amorphous SiO₂ with 4.1×10¹⁴ OH/cm², reaction O-H* + Hf(MeCp)2Me(OMe) → O-Hf(MeCp)2Me* + MeOH (Hf(MeCp)2Me(OMe) = methoxo(methyl)bis(methylcyclopentadienyl)hafnium) at a full inhibitor layer of trimethoxy(propyl)silane (bound by Si(nPr)(OMe)3 + H* → SiC5H13O2* + CH4O; 2.8 per nm²), 1.45 nm² cell; rev-vdW-DF2//r2SCAN+rVV10 (remark: not checked against measurements; from a constrained structure, not a true saddle; one patch of a glass that a learned potential made; the slab has a lower form); transition-state energy referenced to the reactants at infinite separation 3.90 eV; Ea from the adsorbed state 4.56 eV; ΔE‡ shift of the TS level by the inhibitor (inhibited − uninhibited, best site on each) 4.63 eV
clean TiN(100) surface, reaction Ru(dmbd)(CO)3 → Ru(dmbd)(CO)2* + CO* (Ru(dmbd)(CO)3 = tricarbonyl(2,3-dimethylbutadiene)ruthenium) at a full inhibitor layer of butylphosphonic acid (bound by BuPO3H2 → PC4H10O3* + ½ H2; 5.6 per nm²), 1.78 nm² cell; rev-vdW-DF2//r2SCAN+rVV10 (remark: not checked against measurements; a surface atom is drawn up, over an unknown barrier; from a constrained structure, not a true saddle; its electronic state is in doubt); transition-state energy referenced to the reactants at infinite separation 10.85 eV; Ea from the adsorbed state 11.24 eV; ΔE‡ shift of the TS level by the inhibitor (inhibited − uninhibited, best site on each) 11.41 eV
amorphous Si₃N₄ film surface with NH₂ and NH site densities of 4.3 and 4.3 nm⁻², respectively, reaction [C5H7O2]* + Hf(OiPr)4 → OiPr* + [C5H7O2]Hf(OiPr)3 (Hf(OiPr)4 = tetraisopropoxohafnium) at a full inhibitor layer of acetylacetone (enol) (bound by Hacac + NH2* → C5H7O2* + NH3; 3.4 per nm²), less one molecule per cell,, 1.16 nm² cell; rev-vdW-DF2//r2SCAN+rVV10 (remark: not checked against measurements; its edge-sharing tetrahedra may be unusually reactive; one patch of a glass that a learned potential made; the slab has a lower form); transition-state energy referenced to the reactants at infinite separation 1.88 eV; ΔEr for forming the adsorbed products from the non-interacting reactants -0.38 eV; reaction energy between isolated reactants and isolated products -0.50 eV
hydroxylated monoclinic ZrO₂(1̄11) with 4.5 bridging OH nm⁻², reaction O-H* + MoCl5 → O-MoCl4* + HCl at a full inhibitor layer of bis(dimethylamino)dimethylsilane (bound by SiMe2(NMe2)2 + H* → SiC4H12N* + C2H7N; 2.3 per nm²), 1.33 nm² cell; rev-vdW-DF2//r2SCAN+rVV10 (remark: not checked against measurements; a structure isn't fully relaxed; from a constrained structure, not a true saddle; the reference layer relaxed to a lower form); transition-state energy referenced to the reactants at infinite separation 3.02 eV; Ea from the adsorbed state 3.41 eV; ΔE‡ shift of the TS level by the inhibitor (inhibited − uninhibited, best site on each) 4.72 eV
amorphous Al2O3 with 7.2 OH per nm², reaction MoOCl4 → MoOCl3* + Cl*, 1.11 nm² cell; r2SCAN+rVV10 (remark: this method missed its lab check on barriers; one patch of a glass that a learned potential made; the saddle may be that of another motion; the slab has a lower form); transition-state energy referenced to the reactants at infinite separation -0.30 eV
bare molybdenum(110), reaction [O]* + MoO2Cl2 → Cl* + [O]MoO2Cl* at a full inhibitor layer of acetic acid (bound by AcOH → C2H3O* + O* + ½ H2; 3.9 per nm²), 1.54 nm² cell; rev-vdW-DF2//r2SCAN+rVV10 (remark: not checked against measurements; an unconfirmed saddle); transition-state energy referenced to the reactants at infinite separation -0.43 eV; Ea from the adsorbed state 1.28 eV
bare ruthenium(0001), reaction MoCl5 → MoCl5* (between the inhibitors) at a full inhibitor layer of butanethiol (bound by BuSH → C4H9S* + ½ H2; 5.7 per nm²), less one molecule per cell,, 1.57 nm² cell; rev-vdW-DF2//r2SCAN+rVV10 (remark: not checked against measurements; the inhibitors move aside, over an unknown barrier; the top may be a constrained point on the way into the layer); transition-state energy referenced to the reactants at infinite separation -1.23 eV
bare tungsten(110), reaction HfCl4 → HfCl3* + Cl* at a full inhibitor layer of ethanol (bound by EtOH → C2H5O* + ½ H2; 6.7 per nm²), 1.48 nm² cell; r2SCAN+rVV10 (remark: not checked against measurements; includes a rearrangement of the surface; the inhibitors move aside, over an unknown barrier; the top may be a constrained point on the way into the layer); transition-state energy referenced to the reactants at infinite separation 0.64 eV; ΔE‡ shift of the TS level by the inhibitor (inhibited − uninhibited, best site on each) 3.66 eV
bare copper(111), reaction [C4H9S]* + SiH3(NiPr2) → NiPr2* + [C4H9S]SiH3 (SiH3(NiPr2) = (diisopropylamino)silane) at a full inhibitor layer of butanethiol (bound by BuSH → C4H9S* + ½ H2; 6.1 per nm²), 1.48 nm² cell; optB88-vdW//r2SCAN+rVV10 (remark: not checked against measurements; a surface atom is drawn up, over an unknown barrier; an inhibitor lifts off the surface, over an unknown barrier; from a constrained structure, not a true saddle); transition-state energy referenced to the reactants at infinite separation 2.62 eV; Ea from the adsorbed state 3.17 eV
amorphous HfO₂ with 6.7×10¹⁴ OH/cm², reaction O-H* + Hf(NMe2)4 → O-Hf(NMe2)3* + HNMe2 (Hf(NMe2)4 = tetrakis(dimethylamido)hafnium) at a full inhibitor layer of (dimethylamino)trimethylsilane (bound by SiMe3(NMe2) + H* → SiC3H9* + C2H7N; 2.5 per nm²), less one molecule per cell,, 1.19 nm² cell; rev-vdW-DF2//r2SCAN+rVV10 (remark: not checked against measurements; from a constrained structure, not a true saddle; one patch of a glass that a learned potential made); transition-state energy referenced to the reactants at infinite separation -0.62 eV; ΔE‡ shift of the TS level by the inhibitor (inhibited − uninhibited, best site on each) 1.05 eV
amorphous MoO₃ with 4.1 OH/nm² (model of the native oxide on Mo), reaction Ru(tmm)(CO)3 → Ru(tmm)(CO)2* + CO (Ru(tmm)(CO)3 = tricarbonyl(trimethylenemethane)ruthenium) at a full inhibitor layer of acetic acid (bound by AcOH + OH* → C2H3O2* + H2O; 4.1 per nm²), 1.46 nm² cell; optB88-vdW//r2SCAN+rVV10 (remark: not checked against measurements; from a constrained structure, not a true saddle; one patch of a glass that a learned potential made; the reference layer relaxed to a lower form); transition-state energy referenced to the reactants at infinite separation 0.95 eV; ΔE‡ shift of the TS level by the inhibitor (inhibited − uninhibited, best site on each) 0.05 eV
amorphous SiBCN with 8% H (modelled as Si28B24N54C8H10), reaction Si-N + HF → Si-F + H-N of one molecule with one Si-N bond, at one 1.8 Å bond picked for a low transition state, with the attacked Si bonded to 3 N and 1 C, and the leaving N to 3 Si at angles of 100° and 107° to the bond; PBE0-D3(BJ) on r2SCAN+rVV10 geometries (remark: barely checked against measurements; the glass is a bond-switching model; this glass's gap and easiest reactions may be those of defects; probably about 0.2 eV too low, to judge by coupled cluster on molecules; the attacked bond doesn't fully break); E(TS) − E(free molecule) − E(empty glass) -0.23 eV; energy barrier relative to the most stable pre-reaction complex at the bond 0.60 eV
borosilicate glass (BSG) with 4 B atoms per 15 Si atoms (Si₃₀B₈O₇₂ cell), reaction Si-O + H2O → Si-OH + H-O of one molecule with one Si-O bond, at one 1.63 Å bond picked for a low transition state and for a low product, with the attacked Si bonded to 4 O, and the leaving O to 1 B and 1 Si at an angle of 137° to the bond; r2SCAN+rVV10 (remark: barely checked against measurements; the glass is a bond-switching model; probably about 0.2 eV too low, to judge by coupled cluster on molecules); E(TS) − E(free molecule) − E(empty glass) 0.34 eV; energy barrier relative to the most stable pre-reaction complex at the bond 0.57 eV
amorphous GeO2, reaction Ge-O + H2O → Ge-OH + H-O of one molecule with one Ge-O bond, mean over 3 typical bonds; PBE0-D3(BJ) on r2SCAN+rVV10 geometries (remark: barely checked against measurements; a learned potential made the glass; probably about 0.2 eV too low, to judge by coupled cluster on molecules; at some sites the attacked bond doesn't fully break); E(TS) − E(free molecule) − E(empty glass) 0.96 eV
hydrogenated amorphous silicon carbonitride (SiCN:H) with 39% H (modelled as Si36N22C28H54), reaction Si-C + HCl → Si-Cl + H-C of one molecule with one Si-C bond, at one 1.92 Å bond picked for a low transition state, with the attacked Si bonded to 2 N and 2 C, and the leaving C to 1 H and 3 Si at angles of 93°, 102° and 146° to the bond; r2SCAN+rVV10 (remark: barely checked against measurements; the glass is a bond-switching model; probably about 0.2 eV too low, to judge by coupled cluster on molecules; the highest of 2 saddles); E(TS) − E(free molecule) − E(empty glass) -0.07 eV; energy barrier relative to the most stable pre-reaction complex at the bond 0.28 eV
amorphous TiO₂ with 4.1×10¹⁴ OH/cm², reaction O-H* + Hf(NMe2)4 → O-Hf(NMe2)3* + HNMe2 (Hf(NMe2)4 = tetrakis(dimethylamido)hafnium) at a full inhibitor layer of bis(dimethylamino)dimethylsilane (bound by SiMe2(NMe2)2 + H* → SiC4H12N* + C2H7N; 2.0 per nm²), less one molecule per cell,, 1.46 nm² cell; rev-vdW-DF2//r2SCAN+rVV10 (remark: not checked against measurements; an unconfirmed saddle; one patch of a glass that a learned potential made); transition-state energy referenced to the reactants at infinite separation -0.91 eV; Ea from the adsorbed state 0.68 eV; ΔE‡ shift of the TS level by the inhibitor (inhibited − uninhibited, best site on each) 0.86 eV